Calculated properties

## non-crystalline In–Ga–Zn oxide with [In]:[Ga]:[Zn] = 2:3:1, Ga atom (bonded to 4 O; 3.59 Å from the defect) at an O vacancy holding one H (charge -1; as H on metal; the missing O was bonded to 3 In and 1 Ga; nearest metals Ga at 2.0 Å, In at 2.3 Å, In at 2.3 Å, In at 2.4 Å and Ga at 2.8 Å)
DFT-r2SCAN results
remark: not checked against measurements; a learned potential made the glass; it may ionize in a larger cell; metals trap two of the electrons, and in HSE06 such forms are almost never as stable as charge +1; includes a lasting rearrangement of the glass; without the cell's charged background, about 0.2 eV higher per unit of positive charge; with the core hole its sign may differ
initial-state Ga 1s binding-energy shift (relative to its element's mean in the defect-free film): 0.23 eV
initial-state Ga 1s binding-energy shift (relative to the same atom without the defect): -0.16 eV